Computed values

Q: What does PBEsol give for the (100) Ni6SnSe2 surface [I4mm] (5.5 Å film)?
A: The specific surface energy is 1.39 J m-2.

Task: estimate the PBEsol result for the (001) pyrite LiO2 surface (12.0 Å film) (remark: doubtful: the cells may be in different spin or electronic states, so their differences needn't come from the stated change).
Answer: specific surface energy -0.32 J m-2

Q: What does r2SCAN give for the (100) surface of MnNi2Zn [I4/mmm] (7.5 Å film) (remark: doubtful: it includes the strain energy of another functional's geometry)?
A: The specific surface energy is 1.99 J m-2.

Task: estimate the LDA result for the (001) SnS surface [P4/nmm] (17.2 Å film) (remark: doubtful: it includes the strain energy of another functional's geometry).
Answer: specific surface energy 0.36 J m-2

Q: What does PET-MAD-S 1.6 (machine-learned potential) give for the (001) Ti3Zn2N surface [P4_132] (5.1 Å film)?
A: The specific surface energy is 2.41 J m-2.

Q: What does LDA give for the (100) Zr2ZnIn surface [I4/mmm] (6.5 Å film) (remark: doubtful: it includes the strain energy of another functional's geometry)?
A: The specific surface energy is 1.69 J m-2.

Q: What does MACE-MPA-0 (machine-learned potential) give for the (100) ordered Mg0.4Cd0.2Zn0.4S surface [I-4m2] (7.8 Å film)?
A: The specific surface energy is 0.44 J m-2.

Task: estimate the PET-OMat-S (machine-learned potential) result for the (11-20) MgSc2Hf surface [R-3m] (11.1 Å film).
Answer: specific surface energy 1.20 J m-2

Q: What does MACE-MPA-0 (machine-learned potential) give for the (11-20) PtPd2Ni4 surface [R3m] (4.0 Å film)?
A: The specific surface energy is 1.83 J m-2.

Q: What does r2SCAN+SOC give for the (10-10) Sc3RuPt2 surface [P-3m1] (7.9 Å film) (remark: doubtful: it includes the strain energy of another functional's geometry)?
A: The specific surface energy is 1.73 J m-2.

Q: What does HSE06 give for the (110) TlCuZrSe3 surface [Cmcm] (3.7 Å film)?
A: The specific surface energy is 0.66 J m-2.

Q: What does optPBE-vdW give for the (11-20) ZnSiO3 surface [R3m] (6.3 Å film) (remark: doubtful: it includes the strain energy of another functional's geometry)?
A: The specific surface energy is -0.15 J m-2.

Task: estimate the PET-OMAD-S (machine-learned potential) result for the (100) surface of Y2Cu2Ga [Immm] (4.1 Å film).
Answer: specific surface energy 1.30 J m-2

Q: What does r2SCAN+SOC give for the (010) Sr2PtZn surface [P2_1/m] (8.8 Å film) (remark: doubtful: it includes the strain energy of another functional's geometry)?
A: The specific surface energy is 0.67 J m-2.

Q: What does HISS give for the (11-20) LaRh2CoGa4 surface [R-3m] (10.4 Å film) (remark: doubtful: it includes the strain energy of another functional's geometry)?
A: The specific surface energy is 1.53 J m-2.

Q: What does r2SCAN give for the (100) CaCu2O3 surface [Pmmn] (6.1 Å film)?
A: The specific surface energy is 0.91 J m-2.

Q: What does WC give for the (100) surface of FeBi2F8 [C2/m] (9.3 Å film) (remark: doubtful: it includes the strain energy of another functional's geometry)?
A: The specific surface energy is 1.15 J m-2.

Q: What does SevenNet-l3i5 (machine-learned potential) give for the (10-10) surface of Hf6PdGa2 [P-62m] (20.2 Å film)?
A: The specific surface energy is 1.32 J m-2.

Q: What does PBEsol give for the (110) surface of BaCa3Ge2 [Pmc21] (4.3 Å film)?
A: The specific surface energy is 0.68 J m-2.

Task: estimate the r2SCAN result for the (11-20) HfTaGaC surface [P-3m1] (7.9 Å film).
Answer: specific surface energy 2.54 J m-2

Task: estimate the r2SCAN result for the (10-10) ZrRhGa surface [P-62m] (12.5 Å film).
Answer: specific surface energy 2.08 J m-2

Task: estimate the r2SCAN result for the (100) Zr2PtSi2Ge surface [Pmn2_1] (4.0 Å film).
Answer: specific surface energy 1.52 J m-2

Task: estimate the LDA result for the (11-20) surface of SrGeF6 [R-3m] (10.7 Å film) (remark: doubtful: it includes the strain energy of another functional's geometry).
Answer: specific surface energy 0.35 J m-2

Task: estimate the MACE-MPA-0 (machine-learned potential) result for the (11-20) CoNi2Zn surface [R-3m] (7.5 Å film).
Answer: specific surface energy 2.02 J m-2

Q: What does HSE06 give for the (010) surface of Ti3ZnAl [Cmcm] (10.3 Å film) (remark: doubtful: it includes the strain energy of another functional's geometry)?
A: The specific surface energy is 2.64 J m-2.

Task: estimate the HSE06 result for the (11-20) Ti4AlGeN2 surface [P-6m2] (7.4 Å film) (remark: doubtful: it includes the strain energy of another functional's geometry).
Answer: specific surface energy 2.17 J m-2

Q: What does MACE-MPA-0 (machine-learned potential) give for the (010) surface of TiTaAl4 [Cmcm] (18.2 Å film)?
A: The specific surface energy is 1.88 J m-2.

Task: estimate the WC result for the (110) surface of chalcopyrite AgInSe2 [I-42d] (6.4 Å film) (remark: doubtful: it includes the strain energy of another functional's geometry).
Answer: specific surface energy 0.32 J m-2

Task: estimate the PET-OMAD-S (machine-learned potential) result for the (10-10) La3Pd2CuIn3 surface [P-62m] (13.2 Å film).
Answer: specific surface energy 1.04 J m-2

Task: estimate the PET-OMat-S (machine-learned potential) result for the (100) Fe2Pd3Ni surface [C2/m] (3.9 Å film).
Answer: specific surface energy 1.79 J m-2

Task: estimate the HSE06 result for the (100) ordered Ga0.2Al0.8N surface [I-4] (10.4 Å film).
Answer: specific surface energy 4.28 J m-2

Q: What does HSE03 give for the (100) CaCu2GaGe surface [Imm2] (12.0 Å film) (remark: doubtful: it includes the strain energy of another functional's geometry)?
A: The specific surface energy is 1.00 J m-2.